1. O-O dimer formed by self-trapped holes (peroxide, defect charge +2) in a-InGaZnO4, localized within a few Å of an O site at the valence band maximum, originally coordinated by one Ga (1.79 Å) and two Zn (1.90, 2.05 Å): HISS (remark: a learned potential made the glass; not checked against measurements, and a related check on crystals missed; one site in one model) (2+/0) defect level below the bottom of the conduction band 2.03 eV, (2+/0) defect level above the top of the valence band 1.24 eV